{"formula": "Ce-doped polar orthorhombic Hf0.5Zr0.5O2 (Pca2₁) with Ce on 3.12% of cation sites", "case": "stress-free, one quasi-random Zr16Hf15CeO64 cell, single domain, axis 1 the long one and 3 along the polarization as counted from fluorite", "xc": "r²SCAN+rVV10", "remark": "not checked against measurements", "piezoelectric strain coefficient d33 [pm/V]": -2.6, "piezoelectric strain coefficient d31 [pm/V]": -2.4, "piezoelectric strain coefficient d32 [pm/V]": -2.4, "piezoelectric strain coefficient d15 [pm/V]": -2.5, "piezoelectric strain coefficient d24 [pm/V]": 7.5, "d33,f with in-plane substrate clamping, along c [pm/V]": -4.15}
{"formula": "a single Ru adatom on two layers of pseudomorphic Nb on W(110)", "xc": "transition-state theory on PBEsol with r²SCAN+rVV10's prefactor", "remark": "not checked against measurements; the added element's arrangement is assumed", "single-path hopping rate in the most favourable direction at 25 °C [s⁻¹]": 110000, "single-path hopping rate in the most favourable direction at 100 °C [s⁻¹]": 2.9e+06, "single-path hopping rate in the most favourable direction at 250 °C [s⁻¹]": 1.2e+08, "single-path hopping rate in the most favourable direction at 400 °C [s⁻¹]": 9.7e+08}
{"formula": "gaseous SbS⁻", "case": "triplet, anion of: antimony monosulfide", "xc": "ωB97M-V//ωB97X-D3(BJ)", "remark": "the singlet is spin-contaminated, so the true gap is probably about twice this", "Eel(S = 0) − Eel(S = 1) [eV]": 0.19}
{"formula": "Si", "sg": "Fd-3m", "case": "interstitial Na at the coherent twin boundary on (111), charge +1", "xc": "r²SCAN (VASP)", "remark": "not checked against measurements", "E_seg at the most favorable fault site, negative for attraction to the fault [eV]": -0.722}
{"formula": "Si–N bond cleavage in the silicon nitride cluster model Si(NHSiH3)2(OH)-NHSiH3 by F⁻ with NH4⁺ in aqueous solution", "case": "3 further explicit waters, etchant at 1 mol/L, its parts already together, associative path", "xc": "LC-ωPBE-D3(BJ)/SMD//B3LYP-D4", "remark": "this method missed its lab check; the change with temperature is unreliable; a lower path may exist; ωB97M-V's Si-N barriers are far below those from measured etch rates", "base-10 logarithm of the per-bond Eyring rate in s⁻¹ at 80 °C and a pre-associated etchant concentration of 1 mol L⁻¹": -1.2}
{"formula": "transition state of the gas-phase silylation Ru(CH3)Cp(CO)2 + Si2H6 → Ru(SiH3)Cp(CO)2 + SiH3CH3", "case": "singlet path", "xc": "ωB97X-D3(BJ)", "Ru-C distance (breaking bond) [Å]": 2.27, "breaking-bond Ru-C MBO": 0.56, "length of the Si-Si bond being cleaved [Å]": 2.88, "Mayer BO (Si-Si, breaking)": 0.18, "incipient Ru–Si bond distance [Å]": 2.42, "Mayer bond order of the forming Ru-Si bond": 0.82}
{"formula": "LiAl (lithium aluminide)", "sg": "#227", "case": "complex of one Al atom on an Li site and one Li vacancy", "xc": "PBEsol + transition-state theory with r²SCAN vibrations", "remark": "the same calculation in r2SCAN missed its lab check on diffusion in compounds", "log10 Dd (Dd in cm²/s, diffusivity of the defect itself, T = 300 °C)": -4.9}
{"formula": "AlF(ads) on Mo(111)", "case": "1.2 nm² cell", "xc": "optB88-vdW//rev-vdW-DF2", "remark": "not checked against measurements", "mean adsorption energy per adsorbate at 13.3 per nm² (negative values mean binding) [eV]": -2.77}
{"formula": "CH3CH2C on the Ni/Si-terminated NiSi(010) surface (b < a < c setting)", "xc": "rev-vdW-DF2", "remark": "this method missed its lab check", "formation energy relative to CH4(g) and H2(g) [eV]": 1.97}
{"formula": "BaMgGe", "sg": "#129", "case": "r2SCAN structure", "xc": "r2SCAN", "remark": "its Fermi surface is small, so slight doping could change this greatly", "⟨vF⟩ [×10⁵ m/s]": 4.68}
{"formula": "bare NiAl(110)", "case": "C atom (in C5O5W; bonded to O and W, and to Ni of the surface) of reacted W(CO)6 (split into C5O5W (on Al and Ni) and CO (on Ni)), coverage 1.08 per nm²", "xc": "r²SCAN+rVV10", "remark": "other products may be lower", "d(C–O) [Å]": 1.23, "d(C–W) [Å]": 2.07, "C–Ni bond length to the surface [Å]": 1.94, "vertical offset Δz from the highest non-H atom of the pre-adsorption surface [Å]": 1.8}
{"formula": "reaction RhCl(PF3)2(g) + SiH4(g) → Rh(SiH3)(PF3)2(g) + HCl(g)", "xc": "r²SCAN-D4//ωB97X-D3(BJ)", "remark": "not checked against measurements", "enthalpy of reaction at 298 K [kJ mol⁻¹]": 47.7}
{"formula": "bare TiSi2 (C54) (001)", "case": "reaction HfCp2Me2 → Hf(C5H5)2Me* + Me* (with further changes of bonds; HfCp2Me2 = bis(cyclopentadienyl)dimethylhafnium), 1.57 nm² cell", "xc": "rev-vdW-DF2//r²SCAN+rVV10", "remark": "r2SCAN+rVV10 missed its lab check on barriers; a lower path may exist; the slab has a lower form", "transition-state level, with the zero of energy at the separated reactants [eV]": -0.76}
{"formula": "N DB with three Ga back bonds near the Si3N4/GaN interfaces on the polar faces", "case": "1.0 Å into the GaN from interface 2, the N face, (000-1), of GaN against Si3N4", "xc": "HSE06", "remark": "one site in one model; shallow levels aren't counted; the defect moves or rebonds away from this site", "stable charge state at the VBM of GaN [e]": 1, "stable charge q at the GaN conduction-band edge Fermi level position [e]": -1}
{"formula": "TaN (tantalum mononitride)", "sg": "#187", "case": "WC-type structure, in shear on (10-10) along [-12-10], other stresses relaxed", "xc": "r2SCAN", "volumetric strain at a shear strain of 21% [%]": 1.6, "volumetric strain at a shear strain of 24.5% [%]": 1.9, "volumetric strain at a shear strain of 28% [%]": 2.1, "volumetric strain at a shear strain of 31.5% [%]": 2.1}
{"formula": "α-cristobalite SiO2(101) with 4.9 single silanols per nm²", "case": "C atom (in C10H18HfNO; bonded to 3 H and N; one of 2 alike) of the adsorbed product of the step O-Hf(C5H5)(NMe2)2* + iPrOH → O-Hf(C5H5)(NMe2)(OiPr)* + HNMe2 (earlier: HfCp(NMe2)3 binds at O-H and loses NMe2 as HNMe2), coverage 0.61 per nm²", "xc": "HSE06 ΔSCF on r²SCAN+rVV10 geometries", "remark": "not checked against measurements; the product may have lower forms", "C 1s core-level shift relative to C bonded to 3 H and one N in gas-phase CpHf(NMe2)3 [eV]": 0.11}
{"formula": "non-crystalline SiO2 with 1 mol of OH per 6 mol of Si (simulation cell Si36O75H6)", "case": "reaction Si-OH + NH3 → Si-NH2 + H2O of one molecule with one Si-OH bond, at one 1.61 Å bond picked for a low transition state, with the attacked Si bonded to 4 O, and the leaving O to 1 H and 1 Si at an angle of 131° to the bond", "xc": "r²SCAN on r²SCAN+rVV10 geometries", "remark": "barely checked against measurements; the glass is a bond-switching model; other bonds change too; probably about 0.2 eV too low, to judge by coupled cluster on molecules; the highest of 2 saddles", "E(TS) − E(free molecule) − E(empty glass) [eV]": 1.06, "Ea (from the molecule's lowest state next to the bond) [eV]": 1.18}
{"formula": "CH2N* dissociation to CH2* + N* over the Ru/Si-terminated CsCl-type RuSi(110) slab", "xc": "harmonic transition-state theory on optB88-vdW//rev-vdW-DF2", "remark": "the same calculation in rev-vdW-DF2 missed its lab check on barriers", "log₁₀ of the forward rate constant kf (s⁻¹) at 200 °C": -8.4, "log₁₀ of the forward rate constant kf (s⁻¹) at 300 °C": -4.7, "log₁₀ of the forward rate constant kf (s⁻¹) at 400 °C": -2.0, "lg(k_rev/s⁻¹) at 300 °C, site-normalised, unit coverages": 2.8}
{"formula": "rhombohedral InGaZnO4 (R3m) with Zr substituting for 25% of the In (3.1×10²¹ dopants per cm³)", "case": "crystal with Ga and Zn in separate layers, periodic array of neutral dopants, at the undoped r2SCAN lattice, no spin-orbit coupling", "xc": "r2SCAN", "remark": "not checked against measurements; the Fermi level is uncertain", "εF − εc [eV]": 1.778}
{"formula": "an O vacancy near the interface of SiO2 on the polar faces of 4H-SiC", "case": "2.6 Å into the amorphous SiO2 from interface 1, the Si face, (0001), of 4H-SiC against SiO2, at a site bonded to 2 Si", "xc": "HSE06", "remark": "one site in one model; a metastable level; the carrier is trapped on other atoms nearby; this method missed its lab check; includes rebonding", "vertical (+1 → 0) level relative to the valence band maximum of 4H-SiC [eV]": 2.14, "reorganization energy in the final charge state, q = +1 → 0 [eV]": 2.00, "mass-weighted displacement ΔQ between charge states +1 and 0 [amu^½ Å]": 4.5}
{"formula": "gaseous PtS2⁺", "case": "quartet, rearranged, cation of: platinum disulfide", "xc": "ωB97X-D3(BJ)", "remark": "a ground state's spin is unsure", "harm. freq. (mode 1/3, ascending) [cm-1]": 212, "harm. freq. (mode 2/3, ascending) [cm-1]": 253, "harm. freq. (mode 3/3, ascending) [cm-1]": 596}
{"formula": "the gas-phase dissociative ionization e⁻ + PhCOOH → Ph + HOCO⁺ + 2 e⁻", "case": "parent molecule: benzoic acid", "xc": "B2GP-PLYP-D3(BJ)//ωB97X-D3(BJ)", "remark": "this method's mean absolute error is over its lab check's limit", "thermodynamic threshold (T = 0 K) [eV]": 12.60}
{"formula": "bixbyite indium(III) oxide", "sg": "#206", "case": "(O_i–O_i) defect complex, charge +1, spin 1/2, about C1 symmetry, nucleus: O with 1 O at 1.33 Å and 2 In at 2.20 to 2.31 Å, part of the defect and with the most spin", "xc": "HSE06", "smallest-magnitude principal value of the ¹⁷O hyperfine tensor [MHz]": 49.0, "intermediate-magnitude principal value of the ¹⁷O hyperfine tensor [MHz]": 51.6, "principal component of A(¹⁷O) with the largest absolute value [MHz]": -251, "A_iso^core(¹⁷O) [MHz]": 84.0}
{"formula": "dissociative electron ionisation of an isolated AsOF2 molecule into AsF2⁺, atomic oxygen and 2 outgoing electrons", "xc": "ωB97M-V//ωB97X-D3(BJ)", "remark": "not checked against measurements", "thermodynamic threshold (T = 0 K) [eV]": 12.34}